1. trigonal InAl5P2As4 (space group P3m1), +1% uniaxial strain along [1-100]: PBEsol conduction-band effective mass 0.33 m_e